Q: What does r2SCAN give for a neutral iron-on-platinum antisite (Fe_Pt) in Fe5CoPt2 (#139) (32-atom host supercell, chemical potentials taken from the elemental phases) (remark: doubtful: it includes the strain energy of another functional's geometry)?
A: The energy of formation is 0.93 eV.

Task: estimate the vdW-DF-cx result for a neutral titanium-on-zirconium antisite (Ti_Zr) in Sr2ZrTiO6 (#12) (40-atom host supercell, chemical potentials taken from the elemental phases) (remark: doubtful: it includes the strain energy of another functional's geometry).
Answer: energy of formation 0.68 eV

Q: What does PBEsol give for a neutral Co vacancy (site 2 of 7) in Co7Ge2Si2 (P3m1) (33-atom cell, from the pure elements)?
A: The energy of formation is 0.86 eV.

Task: estimate the MACE-MPA-0 (machine-learned potential) result for a neutral native lead interstitial (Pb_i) in Pb2HfTiO6 (#8) (30-atom host supercell, chemical potentials taken from the elemental phases) (remark: doubtful: the cell, or its vacuum, may be too small for this result).
Answer: energy of formation 5.86 eV

Q: What does rVV10 give for a neutral Ta interstitial in Hf2Ta2Se7Te (Pm) (24-atom cell, from the pure elements)?
A: The energy of formation is 0.35 eV.

Task: estimate the r2SCAN result for a neutral In vacancy in Hf3Fe2In (P4/mmm) (24-atom cell, from the pure elements) (remark: doubtful: it includes the strain energy of another functional's geometry).
Answer: energy of formation 2.48 eV

Q: What does MS-PBEl give for a neutral Cu-on-W antisite (14-fold site) in W2RuCuAl4 (Pmm2) (32-atom cell, from the pure elements) (remark: doubtful: it includes the strain energy of another functional's geometry)?
A: The energy of formation is -0.39 eV.

Task: estimate the PBEsol result for a neutral missing cadmium atom (v_Cd) (site 3 of 3) in Cd5S3Se2 (#5) (30-atom host supercell, chemical potentials taken from the elemental phases) (remark: doubtful).
Answer: energy of formation 3.82 eV

Q: What does PET-OMat-S (machine-learned potential) give for a neutral aluminum-on-cobalt antisite (Al_Co) (site 3 of 3) in TaMoCo5Al (#38) (32-atom host supercell, chemical potentials taken from the elemental phases)?
A: The energy of formation is 0.10 eV.

Q: What does HSE06 give for a neutral Si vacancy (5-fold site) in La2Ni4GeSi3 (P-4m2) (30-atom cell, from the pure elements) (remark: doubtful: it includes the strain energy of another functional's geometry)?
A: The energy of formation is 2.47 eV.

Q: What does PET-OMat-S (machine-learned potential) give for a neutral Al vacancy in TiMo2Al2 (P4/mbm) (30-atom cell, from the pure elements)?
A: The energy of formation is 2.89 eV.

Q: What does HSE06 give for a neutral missing gold atom (v_Au) (4-fold site) in La2Au3ZnGa4 (#115) (30-atom host supercell, chemical potentials taken from the elemental phases) (remark: doubtful: it includes the strain energy of another functional's geometry)?
A: The energy of formation is 1.87 eV.